DFT results

Task: estimate the r²SCAN+rVV10 result for a neutral Nb vacancy (V_Nb) in FeNbF6 (No. 225) (32-atom supercell, elemental reference states) (remark: doubtful: the run may have ended in a false, metastable or unconverged electronic or spin state).
Answer: defect formation energy 6.03 eV

Q: What does r2SCAN give for a neutral Zr vacancy (V_Zr) in CrTi2ZrN4 (No. 123) (32-atom supercell, elemental reference states)?
A: The defect formation energy is 4.14 eV.

Q: What does PET-OMAD-S (machine-learned potential) give for a neutral P-on-In antisite (next to 3 As and 1 P) in In4Ga2PAs5 (C2) (36-atom cell, from the pure elements)?
A: The defect formation energy is 1.74 eV.

Q: What does PBEsol give for a neutral Au vacancy (V_Au) in LaIrAuAl5 (No. 44) (32-atom supercell, elemental reference states)?
A: The defect formation energy is 2.05 eV.

Q: What does PET-MAD-S 1.6 (machine-learned potential) give for a neutral Pd interstitial in BaPdSn3 (I4mm) (25-atom cell, from the pure elements)?
A: The defect formation energy is 0.03 eV.

Task: estimate the PET-OMat-S (machine-learned potential) result for a neutral Zr vacancy (V_Zr) in Y5Zr3N8 (No. 166) (32-atom supercell, elemental reference states).
Answer: defect formation energy 5.32 eV

Q: What does PBEsol give for a neutral Mo vacancy (V_Mo) in MoRh2Co (No. 139) (32-atom supercell, elemental reference states)?
A: The defect formation energy is 3.16 eV.

Task: estimate the PBEsol result for a neutral Na vacancy (V_Na) (7-fold site) in Na2HSI (No. 11) (40-atom supercell, elemental reference states).
Answer: defect formation energy 3.51 eV

Task: estimate the r²SCAN+D3(BJ) result for neutral antisite Ga on the In sublattice (Ga_In) (next to 4 As) in ordered In0.75Ga0.25As0.75Sb0.25 (No. 38) (32-atom supercell, elemental reference states) (remark: doubtful: it includes the strain energy of another functional's geometry).
Answer: defect formation energy 0.17 eV

Q: What does LDA give for neutral antisite Ga on the As sublattice (Ga_As) (site 2 of 2) in ordered GaAs0.375Sb0.625 (No. 38) (32-atom supercell, elemental reference states) (remark: doubtful: it includes the strain energy of another functional's geometry)?
A: The defect formation energy is 1.35 eV.

Task: estimate the r²SCAN+rVV10 result for a neutral As vacancy (site 3 of 4) in InGa3As4 (Pm) (32-atom cell, from the pure elements).
Answer: defect formation energy 2.92 eV

Q: What does SevenNet-0 (machine-learned potential) give for a neutral Au-on-Zr antisite in HfZrAuAg (P4mm) (32-atom cell, from the pure elements)?
A: The defect formation energy is 0.42 eV.

Q: What does r2SCAN give for a neutral Zr vacancy (V_Zr) (7-fold site) in Zr5AlSn3 (No. 193) (36-atom supercell, elemental reference states)?
A: The defect formation energy is 2.51 eV.

Task: estimate the mBEEF result for neutral interstitial H (H_i) in ordered BaPt3Sn0.5Ge0.5 (No. 12) (30-atom supercell, elemental reference states) (remark: doubtful: it includes the strain energy of another functional's geometry).
Answer: defect formation energy 0.16 eV

Task: estimate the PBEsol result for neutral antisite Nb on the Ru sublattice (Nb_Ru) in ZrNbRu2 (No. 123) (32-atom supercell, elemental reference states).
Answer: defect formation energy -0.02 eV

Task: estimate the PET-MAD-S 1.6 (machine-learned potential) result for a neutral Cr vacancy (V_Cr) (14-fold site) in Ta13Cr3 (No. 38) (32-atom supercell, Ta-rich conditions).
Answer: defect formation energy 3.01 eV

Q: What does PET-MAD-S 1.6 (machine-learned potential) give for neutral antisite Ti on the Hf sublattice (Ti_Hf) (site 3 of 3) in Hf5TiN6 (No. 10) (24-atom supercell, elemental reference states)?
A: The defect formation energy is -0.09 eV.

Task: estimate the PBEsol result for a neutral Al vacancy (V_Al) (next to 6 Al, 3 Ta and 3 W) in Ta2WAlC2 (No. 156) (48-atom supercell, elemental reference states).
Answer: defect formation energy 2.18 eV

Q: What does HSE06 give for neutral interstitial C (C_i) in HfZrCS (No. 187) (32-atom supercell, elemental reference states) (remark: doubtful: it includes the strain energy of another functional's geometry)?
A: The defect formation energy is 3.15 eV.

Q: What does LDA give for neutral antisite Co on the Ru sublattice (Co_Ru) in Ti3MoRuCo (No. 99) (24-atom supercell, elemental reference states) (remark: doubtful: it includes the strain energy of another functional's geometry)?
A: The defect formation energy is 0.76 eV.

Q: What does HSE06 give for a neutral In vacancy (V_In) (next to 1 As and 3 N) in ordered In1.5Ga1.5N2As (No. 8) (36-atom supercell, elemental reference states) (remark: doubtful: it includes the strain energy of another functional's geometry)?
A: The defect formation energy is 0.34 eV.

Task: estimate the PET-OMat-S (machine-learned potential) result for a neutral Hf vacancy (V_Hf) (next to 6 C) in Hf2Ta2C3N (No. 47) (32-atom supercell, elemental reference states).
Answer: defect formation energy 5.42 eV

Task: estimate the PBEsol result for a neutral Sb vacancy (site 6 of 8) in In5Al3Sb8 (Cm) (48-atom cell, from the pure elements) (remark: doubtful).
Answer: defect formation energy 1.86 eV

Task: estimate the PBEsol result for neutral interstitial B (B_i) in Ga4BAs5 (No. 82) (40-atom supercell, elemental reference states) (remark: doubtful).
Answer: defect formation energy 3.19 eV